First-principles data

HSE06 hybrid DFT predicts that P$_{3}$RhSi$_{3}$ (P2$_{1}$, monoclinic) has an electronic contribution to the dielectric constant of 13.9, a real part of the refractive index of 3.73, a Δn of 0.085, an electronic zero-frequency reflectivity R(0) of 0.333 and an electronic contribution to the polarizability of 22.5 Å³ per formula unit. r2SCAN and HSE06 gives B$_{2}$CuO$_{6}$Pb$_{2}$ (P2$_{1}$/c, monoclinic) an electronic contribution to the dielectric constant of 4.28, a vibrational part of the static dielectric constant of 13.7, a real part of the refractive index of 2.07, a Δn of 0.133, an electronic zero-frequency reflectivity R(0) of 0.121 and an electronic contribution to the polarizability of 17.4 Å³ per formula unit.